Computed values

Ba2O6SrW (space group R-3, no. 148) / DFT-HSE06 / net magnetic moment μ: 0.0 μB per atom
MgNa3P (space group P4/nmm, no. 129) / DFT-r2SCAN / average volume per atom: 28 Å³ per atom
B6ScTi2 (space group P6/mmm, no. 191) / DFT-r2SCAN / calculated band-gap energy: 0.0 eV
BaSb2Sc(102) surface (space group P2_1/c, no. 14) / r2SCAN+rVV10 / E_surf: 0.6 J m⁻²
B2BeCo3Ti3 (space group P-62m, no. 189) / DFT-PBEsol / modulus of rigidity (G): 155 GPa / modulus of elasticity: 380 GPa
K5Cu3O4 (space group P-1) / r2SCAN+U, harmonic / lowest ω_opt(Γ) (r2SCAN+U, < 0 if imaginary): 29 cm-1 / r2SCAN+U wavenumber of the highest optical mode at Γ excluding the non-analytical term: 624 cm-1 / lowest vibrational frequency among modes that double the unit cell (r2SCAN with Hubbard U, negative for an unstable mode): 15 cm-1 / frequency of the most unstable phonon mode from r²SCAN+U (negative, or 0 if all modes are stable): 0 cm-1 / highest lattice vibrational frequency from r2SCAN with a Hubbard U correction: 655 cm-1 / average phonon frequency (r2SCAN+U): 217 cm-1
MgAl2GeAs4 (space group I-4) / DFT-r2SCAN / bulk elastic modulus: 67 GPa
ordered GeSe0.75S0.25 (space group P-1, no. 2) / TASK / TASK-calculated energy separation between the lowest direct gap and the fundamental gap: 0.00 eV
Ge2N4Zr (space group R-3m, no. 166) / HSE06+D3 / net magnetic moment μ: 0.0 μB per atom
Pt16S15Sn16 (space group R3, no. 146) / DFT-r2SCAN / signed distance to the hull of all other phases (positive above): 49 meV/atom
CuIn3Ru2Zr3 (space group P-62m, no. 189) / isotropic Eliashberg theory in r2SCAN / superconducting Tc within the isotropic approximation to Eliashberg theory: 0.7 K
Ge2N7Ti4 (space group R-3m, no. 166) / DFT-r2SCAN / calculated band-gap energy: 0.0 eV
Be4O7Pb2 (space group P6_3mc, no. 186) / DFT-r2SCAN / net magnetic moment μ: 0.0 μB per atom
AlTa4Te4 (space group Pbam, no. 55) / DFT-r2SCAN / spin polarization P of the electric current (P < 0 for minority spin): 0.00 % / minimum plasma energy ħω_p over all directions: 0.52 eV / maximum ωp along any direction with the r2SCAN meta-GGA: 2.44 eV / resistivity–mean free path product: 55.9 10⁻¹⁶ Ω m² / product of bulk resistivity and mean free path along the most favourable axis: 23.9 10⁻¹⁶ Ω m² / worst-axis ρλ product: 235.2 10⁻¹⁶ Ω m²
Sc4GaS3 (space group Pm-3m) / DFT-r2SCAN / average volume per atom: 19 Å³ per atom
Cd2O3Zn (space group Imm2, no. 44) / TASK / TASK-calculated energy separation between the lowest direct gap and the fundamental gap: 0.00 eV